Calculated properties

- amorphous SiO2 with 4.1 OH per 100 Å² of surface, PCl3 adsorbed, surface cell area 1.45 nm²: transition-state theory on r²SCAN+rVV10 (remark: not checked against measurements; one patch of a glass that a learned potential made; the slab has a lower form) activation energy of non-dissociative desorption at 250 °C (Arrhenius) 0.52 eV, log10 of the frequency factor for molecular desorption in s⁻¹ at 250 °C 15.9, base-10 logarithm of the rate constant for desorption of the intact molecule in s⁻¹ at 150 °C 9.7, base-10 logarithm of the rate constant for desorption of the intact molecule in s⁻¹ at 250 °C 10.9, base-10 logarithm of the rate constant for desorption of the intact molecule in s⁻¹ at 350 °C 11.7, base-10 logarithm of the rate constant for desorption of the intact molecule in s⁻¹ at 450 °C 12.3